Sn3Ge2S5Se5 in Cm was studied in rVV10 (remark: without LO-TO splitting), where its highest phonon wavenumber at q = 0 (without LO–TO splitting) equals 305 cm^-1.

The (010) face of N₂S₂SeY₄ in No. 12 (film thickness 3.8 Å) was studied in HSE06, where its VBM depth below vacuum equals 6.10 eV.

Within r2SCAN, Ca₆P₅Sb in No. 157 is found to have a mass density of 2.790 g/cm^3, an average nearest-neighbor distance ⟨dNN⟩ of 2.672 angstrom, a lattice parameter a of 7.807 angstrom, a c of 5.830 angstrom, a mean P NN distance of 2.363 angstrom and a mean Sb NN distance of 2.556 angstrom.

Within optB88-vdW, a (11-20) film of calcium zirconium phosphide (CaZrP₂) (~9 Å thick, indexed on the ordered crystal's axes, outermost Ca replaced by Ba) is found to have a work function φ of 2.99 eV.

V_Rh⁰ (site 2 of 3) in calcium rhodium indium antimonide (Ca₂Rh₄InSb₃) in No. 115 (periodic cell with 30 atoms) was studied in BEEF-vdW, where its DOS within ~0.4 eV of EF equals 0.599 states/eV per atom.

Within PBEsol, the Sr-Pd-Al compound SrPd₂Al in No. 194 is found to have a calculated bandgap of 0.00 eV.

Within SOGGA, the (100) face of cesium silver copper bromide (Cs₂AgCuBr₆) in No. 139 (film thickness 3.7 Å) (remark: doubtful: it includes the strain energy of another functional's geometry) is found to have a surface energy γ of 0.16 J/m².

Within PBEsol, potassium indium bromide (K₄InBr₅) in No. 87 (remark: without LO-TO splitting) is found to have a highest phonon wavenumber at q = 0 (without LO–TO splitting) of 121 cm^-1.